Computed values

Calculations on Bi2InNbO7 (Imma) with r2SCAN meta-GGA yield a pressure derivative of the band gap of -12.0 meV/GPa, a calculated hydrostatic deformation potential of the gap (dE_g/dlnV) of 1.89 eV, a calculated dE_g^dir/d ln V of 1.89 eV and a bulk modulus (K) of 158 GPa.

With r2SCAN shifted to the HSE06 gap, we obtain for Ba3CaPa2N6 (C2/m) a refractive index extrapolated to infinite wavelength of 2.64, a high-frequency dielectric constant of 6.97, a 589 nm refractive index of 2.98, an optical anisotropy Δn in the long-wavelength limit of 0.045, a 589 nm birefringence of 0.067 and an E_onset (direct absorption, α = 1/μm) of 1.47 eV.

With r2SCAN+rVV10, we obtain for Ca3SnBr8 (R-3m) a conduction-band effective mass of 0.85 m₀.

With r2SCAN meta-GGA, we obtain for Sr2Eu(BO3)2 (C2/m) a saturation magnetization of 0.56 T and a spin polarization at the Fermi level of 90 %.

Calculations on PbTi(PO4)2 (C2/c) with r2SCAN meta-GGA yield a formation energy of -2.55 eV per atom.

With r2SCAN meta-GGA, we obtain for Zr5Bi (Cmmm) a Drude plasma energy ħΩ_p of 2.84 eV, a Fermi-surface rms average of vF of 2.74 ×10⁵ m/s, a ρλ of 17.9 ×10⁻¹⁶ Ω m², a minimum plasma energy ħω_p of 2.59 eV, a max. plasma freq. of 3.17 eV and a resistivity–mean free path product along the best axis of 14.5 ×10⁻¹⁶ Ω m².

With r2SCAN meta-GGA, we obtain for La3AlGe2 (Pnma) a lanthanum 5d occupation number per atom of 2.1, an EF-referenced center of mass of the occupied La 5d partial DOS of -1.59 eV, a lanthanum 4f occupation number per atom of 0.1, an EF-referenced center of mass of the occupied La 4f partial DOS of -1.33 eV, an aluminum 3p occupation number per atom of 2.0 and an EF-referenced center of mass of the occupied Al 3p partial DOS of -2.90 eV.

With r2SCAN+U+rVV10, we obtain for KNaFeCl4 (P2_1) a conduction-band effective mass of 27.00 m₀.

With r2SCAN meta-GGA, we obtain for TiSnS2 (P6_3/mmc) an average imaginary part of the interband relative permittivity (800–2500 nm) of 14.

Calculations on ZrTiMoPt (F-43m) with r2SCAN meta-GGA yield a wavelength of the dip in R(λ) of 580 nm and a dip reflectivity R_dip of 54 %.

Calculations on Ca2Ru2GeSi (P4mm) with r2SCAN meta-GGA yield a mean atoms-in-molecules (AIM) charge on Ca of 1.35 e, a mean atoms-in-molecules (AIM) charge on Ru of -0.89 e, a mean atoms-in-molecules (AIM) charge on Ge of -0.69 e and a mean atoms-in-molecules (AIM) charge on Si of -0.22 e.

With r2SCAN meta-GGA, we obtain for Gd3Y13O24 (P1) a Pugh ratio (K/G) of 2.28, a vl of 6.49 km s⁻¹, a speed of sound (transverse waves) of 3.41 km s⁻¹, a mean sound speed of 3.82 km s⁻¹, a Debye temperature TD of 460 K and a κL,min of 1.2 W/(m·K).

With r2SCAN meta-GGA, we obtain for YCu2Zn (Pnma) a real part ε1 of the complex permittivity for 633 nm light of -5.7 and an absorptive part ε2 of the complex permittivity for 633 nm light of 19.

With HSE06 hybrid DFT, we obtain for W3Te2Se4 (P3m1) a calculated Eg of 1.09 eV.

Calculations on NaTlNpTe3 (P21/m) with r2SCAN+rVV10 yield a formation energy of -0.93 eV per atom.

With r2SCAN meta-GGA, we obtain for Cs2ScF5 (P4/mmm) an energy above the hull (EAH) of 19 meV per atom, a crystal binding energy relative to isolated atoms of 4.91 eV per atom and a calculated density of 3.66 g/cc.